Computed values

crystal, space group, case, method, remark, result
clean (101) surface of anatase TiO2 with 2.6 O nm⁻² exchanged for F at a ratio of 2 F per O, -, "reaction O(surface) + 2 HF(g) → 2 F(surface) + H2O(g), 1.16 nm² cell", r²SCAN+rVV10, not checked against measurements, "ΔEr averaged over coverage from 0 to this value -1.55 eV; incremental reaction energy, averaged from 1.7 per nm² up to this coverage -1.53 eV"
gas-phase dissociative ionization e⁻ + n-C6H14 → nBu⁺ (rearranged) + C2H5 + 2 e⁻, -, parent molecule: hexane, PBE0-D3(BJ)//ωB97X-D3(BJ), -, 0 K thermochemical limit for the reaction 10.62 eV
Mn substituting for Al at the (101)[010] symmetric tilt grain boundary in θ-CuAl2, -, 1.08 solute atoms per nm², RPBE, not checked against measurements; a lower structure of the clean boundary exists, minimum E_seg with respect to an equivalent bulk CuAl2 site (negative if bound) -0.12 eV
CoSi2, "Fm-3m, No. 225", "unsupported 0.71-nm-thick nanosheet with (100) faces, made, 5 atomic layers, both faces Si-terminated, with 7.1 H atoms/nm² adsorbed in an ordered layer on the top face", r²SCAN, this method missed its lab check on elements' work functions, "electron work function W, mean of the top and bottom sides 4.78 eV"
gas-phase dissociative ionization e⁻ + Ta(NtBu)(NMe2)3 → Ta(NtBu)(NMe2)2 + NMe2⁺ + 2 e⁻, -, -, B2GP-PLYP-D3(BJ)//ωB97X-D3(BJ), "not checked against measurements; a ground state's spin is unsure; the ion is taken intact, though it has a lower isomer", 0 K thermochemical limit for the reaction 12.93 eV
PtO2 adsorbed on Pt(111), -, -, r²SCAN+rVV10//rev-vdW-DF2, the same calculation in rev-vdW-DF2 missed its lab check, "adsorption energy E_ads (negative = bound) -3.65 eV; ΔEf (vs. Pt(s), H2O(g), H2(g)) 3.21 eV"
monolayer CuInP2S6 in the CuInP2S6-type structure, -, "at -4% biaxial strain, uniform polarization reversal at fixed lattice", HSE06 on r²SCAN+rVV10 geometries, not checked against measurements; not at this method's own saddle, switching barrier 70.26 meV per 10-atom cell
"absorbed moisture (a single H2O, molecular or as two -OH groups) in amorphous indium-gallium-zinc oxide with a metal atom ratio of 3:1:1", -, "at a site beside a void where it rests at charge 0 as two hydroxyls, with O bonded to In at 2.15 Å, In at 2.18 Å, Zn at 2.24 Å, and O bonded to In at 2.12 Å, In at 2.29 Å", HSE, "a learned potential made the glass; not checked against measurements, and a related check on crystals missed; one site in one model", energy difference ΔE (two hydroxyls minus intact molecule) -0.49 eV
monoclinic P21/c ZrO2 co-doped with La (3.12%) and Ta (3.12%) on the cation sublattice, -, "stress-free, one quasi-random Zr30LaTaO64 cell", HSE, -, average clamped static dielectric constant 20.0; smallest principal component of the clamped static dielectric tensor 16.7; middle eigenvalue of the static dielectric tensor at fixed strain 20.7; highest principal static relative permittivity at constant strain 22.7
amorphous In-Al-Zn oxide (In:Al:Zn = 1:1:1), -, -, r²SCAN, a learned potential made the glass; not checked against measurements, average effective electron mass 0.311 m_0; ion-clamped dielectric constant 3.66; density 5.12 g/cm³
bare Mo(110) surface, -, "reaction [C8H17S]* + MoCl5 → Cl* + [C8H17S]MoCl4* at a full inhibitor layer of 1-octanethiol (bound by OctSH → C8H17S* + ½ H2; 5.9 per nm²), 1.54 nm² cell, gas at 10 Pa", transition-state theory on r²SCAN+rVV10, "not checked against measurements; from a constrained structure, not a true saddle; the adsorbed precursor is ionized, so this holds only at about one per cell; the top may be a constrained point on the way into the layer; with estimated vibrations", "Arrhenius activation energy Ea with the adsorbed state as initial state, T = 400 °C 2.67 eV; base-10 logarithm of the Arrhenius A factor for reaction from the adsorbed precursor state in s⁻¹ at 400 °C 12.4; log10 of the rate constant from the adsorbed state in s⁻¹ at 400 °C -7.6"
4H-SiC, "P63mc, No. 186", "Ir incorporated on the Si sublattice, in its lowest form at each charge", r²SCAN, not checked against measurements, "P_min (q = +1, EF at VBM), lowest principal value of the elastic dipole tensor Pij (P > 0 for expansion) 5.3 eV; elastic dipole tensor, middle principal component, q = +1, EF at VBM, positive if the defect expands the lattice 9.6 eV; most positive principal value of the elastic dipole tensor for charge state +1, Fermi level pinned at the VBM (positive for an expansive defect) 9.6 eV"
elementary step AlF2I* + * → AlFI* + F* on Al3Ta(110) with Al termination, -, -, RPBE//rev-vdW-DF2, this method puts whole depositions too far uphill, reaction energy with each species adsorbed separately 0.69 eV
α-cristobalite SiO2(101) surface with 4.9 single silanol groups per nm², -, "S atom (in Cl3HMoS; bonded to H and Mo) of the adsorbed product of the step O-MoCl4* + H2S → O-MoCl3(SH)* + HCl (earlier: MoCl5 binds at O-H and loses Cl as HCl), coverage 0.61 per nm²", r²SCAN ΔSCF on r²SCAN+rVV10 geometries, "its lab check passed, but had no case like this; the product may have lower forms", binding energy Eb of the sulfur 2p3/2 level with respect to the vacuum level of the surface without adsorbates (calibrated to one measured line) 169.02 eV
wurtzite AlN with Ca on 16.7% of the cation sites and V on 8.33% of the cation sites, -, "stress-free, one quasi-random Al36Ca8V4N48 cell, uniform polarization reversal through the layered hexagonal structure", r²SCAN+rVV10, this method missed its lab check; real films switch at far lower fields, "intrinsic coercive field from the maximum slope of the switching path, forward 27.5 MV/cm; homogeneous-switching coercive field from the path's steepest slope, backward 26.6 MV/cm"
the reaction Al(CH3CH(CH2)CH3)2(CH2CHCH2)* → Al(CH3CH(CH2)CH3)2* + CH2CHCH2* on Al/Rh-terminated RhAl(110), -, -, harmonic transition-state theory on r²SCAN+rVV10//rev-vdW-DF2, "the same calculation in rev-vdW-DF2 missed its lab check on barriers; a bond is so stretched that an adsorbate may be little more than its pieces; the barrier may be far too high, as the path may not begin at the reactant's lowest pose; the path may not begin at the reactant's pose; no saddle was found on the path", "200 °C forward rate constant, log10(k/s⁻¹) 8.8; 300 °C forward rate constant, log10(k/s⁻¹) 9.6; 400 °C forward rate constant, log10(k/s⁻¹) 10.1"
amorphous Ga-Zn oxide (Ga:Zn = 5:1), -, "Ga atom (neighbours O at 1.84, 1.84, 1.86 and 1.92 Å; nearest metal Ga at 3.03 Å; 3.19 Å from the defect) at an O vacancy (charge +1; the missing O was bonded to 2 Ga and 1 Zn; nearest metals Ga at 1.8 Å, Ga at 2.1 Å, Zn at 2.4 Å, Ga at 2.8 Å and Ga at 3.2 Å)", HSE06 on r²SCAN geometries, not checked against measurements; a learned potential made the glass; this method's Ga and In couplings were 30 to 70% too small in two measured radicals; the isotropic part lacks core polarization; this form is never the stable one in HSE06, "a_iso for ⁶⁹Ga 82.5 MHz; principal hyperfine parameter Aii(⁶⁹Ga), smallest by absolute value 81.6 MHz; ⁶⁹Ga hyperfine principal value (intermediate in magnitude) 82.4 MHz; ⁶⁹Ga hyperfine principal value (largest in magnitude) 83.4 MHz"
intrinsic stacking fault on (111) in a random diamond-cubic Ge0.917Sn0.083 alloy, -, without segregation, r²SCAN, -, expansion normal to the fault plane 0.034 Å
[TiCl6]²⁻ in aqueous solution, -, "octahedral, singlet", B3LYP-D4/C-PCM with no outer waters, -, internuclear distance of the Ti–Cl bond 2.375 Å
Cl adatom on Rh(111) already carrying 15.9 Si atoms/nm², -, 1.01 nm² cell, rev-vdW-DF2, this method missed its lab check on clean surfaces, "adsorption energy E_ads (negative = bound) -2.83 eV; E_ads − E_ads(clean surface), positive if weaker 0.77 eV"
4H-SiC (P63mc) with P on 2.08% of the Si sites (1.0×10²¹ cm⁻³), -, "periodic array of neutral dopants, site beside 4 C (quasi-cubic), at the undoped r2SCAN lattice, site symmetry 3m, no spin-orbit coupling", HSE06 on r²SCAN geometries, "not checked against measurements; another form is close in energy, and other methods may prefer it", penetration of the Fermi level into the conduction band 0.327 eV
Mg-Hf co-doped wurtzite GaN with 8.33% Mg and 8.33% Hf on the cation sites, -, "stress-free, one quasi-random Ga40Mg4Hf4N48 cell, uniform polarization reversal through the layered hexagonal structure", r²SCAN+rVV10, this method missed its lab check; real films switch at far lower fields, "intrinsic coercive field from the maximum slope of the switching path, forward 31.4 MV/cm; homogeneous-switching coercive field from the path's steepest slope, backward 29.7 MV/cm"
amorphous oxide with a metal composition of In:Ga:Zn = 1:4:1, -, "O atom (bonded to 1 In and 2 Ga; 2.85 Å from the defect) at an O vacancy holding one H (charge +1; as H on metal; the missing O was bonded to 1 In and 2 Ga; nearest metals Ga at 1.9 Å, In at 2.5 Å, Ga at 2.9 Å, Ga at 2.9 Å and Ga at 3.3 Å)", HSE06 on r²SCAN geometries, such values missed their lab check; a learned potential made the glass, C_Q (e²qQ/h) of ¹⁷O 4.60 MHz
"isolated Ru adatom at the A step of stepped Ru(0001), the step having a square microfacet and Sn in every third edge site", -, -, RPBE, "the same calculation in r2SCAN+rVV10 missed its lab check on barriers; the adatom is metastable, as it's lower once it enters or rearranges the surface; functionals disagree on its spin; the added element's arrangement is assumed", "hopping activation energy on the upper side of the step, on the terrace 0.718 eV; migration barrier along the step bottom, by hopping 1.350 eV; activation energy for hopping down over the step edge, starting at the upper edge 0.841 eV; EES (hopping), descent saddle relative to terrace saddle 0.380 eV; interlayer diffusion barrier by the exchange (push-out) mechanism, from the upper step edge 0.441 eV; Ehrlich–Schwoebel barrier for exchange (step-descent saddle energy minus terrace saddle energy) -0.019 eV"
"SiH3Cl on the bare (010) surface of orthorhombic NiSi (Pnma, b the shortest lattice parameter)", -, "coverage 0.89 per nm², intact", r²SCAN+rVV10, "partly dissociated, with a bond stretched by over 18%; the thin slab distorts; the surface is metastable, as it has a lower form; at best metastable, as a reacted form is lower in r2SCAN+rVV10", shortest interfacial Si–Si bond (adsorbate–surface) 2.34 Å; shortest bond from adsorbate Cl to surface Ni 2.31 Å; shortest bond from adsorbate H to surface Ni 1.80 Å; shortest bond from adsorbate H to surface Si 1.68 Å; largest change in Si-Cl bond length on adsorption 0.424 Å; largest change in Si-H bond length on adsorption 0.175 Å
GaN, "P63mc, No. 186", "wurtzite structure, in compression along [2-1-10], other stresses relaxed", r²SCAN, -, relative volume change at 0.8% compressive strain -0.4 %; relative volume change at 2% compressive strain -1.1 %; relative volume change at 4% compressive strain -2.2 %; relative volume change at 6% compressive strain -3.4 %; relative volume change at 8% compressive strain -4.6 %; relative volume change at 10% compressive strain -5.9 %
amorphous InGaZnO4 generated with a cooling rate of 270 K/ps, -, "Zn atom (bonded to 4 O; 3.79 Å from the defect) at an O vacancy holding two H (charge +2; as one H on metal and a hydroxyl; the missing O was bonded to 2 In and 2 Ga; nearest metals Ga at 1.8 Å, In at 2.0 Å, Ga at 2.4 Å, In at 2.6 Å and In at 3.7 Å)", r²SCAN, such values missed their lab check; a learned potential made the glass, C_Q (e²qQ/h) of ⁶⁷Zn 17.7 MHz; η (EFG) 0.89
protonolysis reaction Al(CH3)2Cl(g) + HI(g) → Al(CH3)2I(g) + HCl(g), -, -, transition-state theory with Eckart tunneling on ωB97M-V//ωB97X-D3(BJ), this method missed its lab check on rates, log₁₀ of the second-order rate constant (cm³ molecule⁻¹ s⁻¹) in the infinite-pressure limit at 100 °C -14.6; log₁₀ of the second-order rate constant (cm³ molecule⁻¹ s⁻¹) in the infinite-pressure limit at 200 °C -14.3; log₁₀ of the second-order rate constant (cm³ molecule⁻¹ s⁻¹) in the infinite-pressure limit at 300 °C -14.1; log₁₀ of the second-order rate constant (cm³ molecule⁻¹ s⁻¹) in the infinite-pressure limit at 400 °C -13.9
otherwise clean 2×1-reconstructed Si(001) with one As atom at the closest like top site that shares no bond with the site, -, "reaction H* + H* → H2(g) (recombinative desorption) at neighbouring atoms of two dimers in one row (Si-H and Si-H), 2.36 nm² cell", r²SCAN+rVV10, not checked against measurements; a bare dimer is flat rather than buckled in some state; includes a rearrangement after desorption, product desorption energy -0.11 eV
transition state of the gas-phase oxidative addition Ir(MeCp) + NH3 → IrH(MeCp)(NH2), -, singlet path, ωB97X-D3(BJ), -, bond-breaking N···H distance 1.30 Å; Mayer bond order of the breaking N–H bond 0.46; Ir-N distance (forming bond) 2.01 Å; Mayer bond index for the forming Ir-N bond 0.66; Ir-H distance (forming bond) 1.71 Å; Mayer bond index for the forming Ir-H bond 0.56
formation of the InI⁺/F⁻ ion pair in electron collisions with free InFI molecules, -, -, PBE0-D3(BJ)//ωB97X-D3(BJ), not checked against measurements, 0 K thermochemical limit for the reaction 8.33 eV
amorphous indium-gallium oxide (1:1 In:Ga), -, "O atom (bonded to 1 In and 2 Ga; 3.80 Å from the defect) at interstitial H (charge -1; as H on metal; nearest metals Ga at 1.6 Å, Ga at 2.5 Å, Ga at 2.5 Å, In at 2.9 Å and Ga at 3.2 Å)", LAK on r²SCAN geometries, such values missed their lab check; a learned potential made the glass; usually not the lowest form at this charge, C_Q (e²qQ/h) of ¹⁷O 4.90 MHz